Calculated properties

When iridium(111)/barium stannate (110), lattice match 3 is calculated with r²SCAN+rVV10 (remark: this method failed a lab check: work of separation), the work of separation is 1.87 J/m².
When F-43m CdTe(110) on R-3m KErTe2(10-14) is calculated with r²SCAN+rVV10 with HSE06 band edges (remark: 4f levels left out), the valence offset (film less substrate) is -0.435 eV and the conduction offset (film less substrate) is -0.790 eV.
We ran r²SCAN+rVV10 with HSE06 band edges on a calcium titanate (100)/disilicon dinitride oxide (110) stack and found that its valence offset (film less substrate) is -0.862 eV and its conduction offset (film less substrate) is -3.59 eV.
We ran HSE06+SOC on Ga0.625In0.375As/Al0.3125Ga0.6875As0.625P0.375, pseudomorphic on In0.25Ga0.75As(001) and found that its electron barrier from the first layer into the second is 0.580 eV, its hole barrier from the first layer into the second is 0.238 eV, its theoretical first layer's gap is 0.770 eV and its theoretical second layer's gap is 1.59 eV.
We ran r²SCAN+rVV10 on Fm-3m KBr(100) on Pnma SrZnO2(101) and found that its work of separation is 0.449 J/m², its shortest distance across is 2.69 Å and its interface dipole is 0.123 eV.
When aluminum(111)/gallium antimonide (111)B, lattice match 4 is calculated with r²SCAN+rVV10 (remark: this method failed a lab check: work of separation), the work of separation is 0.986 J/m².
When LaZn(100)/indium(110) is calculated with r²SCAN+rVV10, the work of separation is 1.94 J/m², the shortest distance across is 2.83 Å and the contact potential is -0.0682 eV.
We ran HSE06+SOC on In0.375Ga0.625As0.875Sb0.125/In0.25Al0.75As0.4375Sb0.5625, pseudomorphic on InP(001) and found that its electron barrier from the first layer into the second is 0.900 eV, its hole barrier from the first layer into the second is -0.0505 eV, its theoretical first layer's gap is 0.502 eV and its theoretical second layer's gap is 1.35 eV.